{"compound": "Zr6WRe2", "space_group": "Cmcm", "system": "gap: HSE06, wavelength: 365, period: 100, width: 30, height: 150", "method": "Meep, on r2SCAN", "wire-grid extinction ratio at 365 nm [dB]": 39.8, "wire-grid transmittance at 365 nm [%]": 64}
{"compound": "Er-Sc-Zr-Ru compound ErScZr₂Ru₄", "space_group": "P4mm", "method": "Meep, on r2SCAN", "wire-grid extinction ratio at 365 nm [dB]": 49.3, "wire-grid transmittance at 365 nm [%]": 60}
{"compound": "HgCdAsP₃", "space_group": "C2", "method": "Meep, on r2SCAN+rVV10 with the gap of HSE06", "wire-grid extinction ratio at 365 nm [dB]": 47.4, "wire-grid transmittance at 365 nm [%]": 60}
{"compound": "zirconium aluminum nitride (Zr₆Al₂N)", "space_group": "Fm3̄m", "method": "Meep, on r2SCAN", "wire-grid extinction ratio at 365 nm [dB]": 28.2, "wire-grid transmittance at 365 nm [%]": 66}
{"compound": "Ti-Ta-W-Re compound TiTaWRe", "space_group": "F4̄3m", "method": "Meep, on r2SCAN", "wire-grid extinction ratio at 365 nm [dB]": 41.2, "wire-grid transmittance at 365 nm [%]": 62}
{"compound": "Sc₃ZrCoRh₃SbTe₃", "space_group": "Cm", "method": "Meep, on r2SCAN with the gap of HSE06", "wire-grid extinction ratio at 365 nm [dB]": 39.1, "wire-grid transmittance at 365 nm [%]": 62}
{"compound": "Mo3Al2Ge4", "space_group": "C2", "method": "Meep, on r2SCAN", "wire-grid extinction ratio at 365 nm [dB]": 56.3, "wire-grid transmittance at 365 nm [%]": 59}
{"compound": "tetragonal tungsten disilicide", "system": "gap: HSE06, wavelength: 365, period: 100, width: 30, height: 150", "method": "an index that was given by hand", "remark": "with an index that was given by hand", "wire-grid extinction ratio at 365 nm [dB]": 62.6, "wire-grid transmittance at 365 nm [%]": 58, "film's refractive index n at 365 nm": 4.02, "film's extinction coefficient k at 365 nm": 2.39}
{"compound": "calcium copper oxide (CaCu₂O₄)", "space_group": "I4₁/a", "method": "Meep, on r2SCAN with the gap of HSE06", "wire-grid extinction ratio at 365 nm [dB]": 17.7, "wire-grid transmittance at 365 nm [%]": 73}
{"compound": "ScHfIr₂BiTe", "space_group": "I4̄", "method": "Meep, on r2SCAN", "wire-grid extinction ratio at 365 nm [dB]": 43.6, "wire-grid transmittance at 365 nm [%]": 61}
{"compound": "calcium nickel palladium oxide (CaNi₂PdO₆)", "space_group": "Cmmm", "method": "Meep, on r2SCAN+U", "wire-grid extinction ratio at 365 nm [dB]": 18.5, "wire-grid transmittance at 365 nm [%]": 66}
{"compound": "lanthanum iridium boride (LaIr₃B₂)", "space_group": "P6/mmm", "system": "gap: HSE06, wavelength: 365, period: 100, width: 30, height: 150", "method": "Meep, on r2SCAN", "wire-grid extinction ratio at 365 nm [dB]": 36.9, "wire-grid transmittance at 365 nm [%]": 64}
{"compound": "gallium bismuth antimonide (Ga₄BiSb₃)", "space_group": "I4̄2m", "system": "gap: HSE06, wavelength: 365, period: 100, width: 30, height: 150", "method": "an index that was given by hand", "remark": "a lower bound, with an index that was given by hand", "wire-grid extinction ratio at 365 nm [dB]": 67.6}
{"compound": "Zr4TiN5", "space_group": "I4/m", "method": "Meep, on r2SCAN", "wire-grid extinction ratio at 365 nm [dB]": 3.0, "wire-grid transmittance at 365 nm [%]": 56}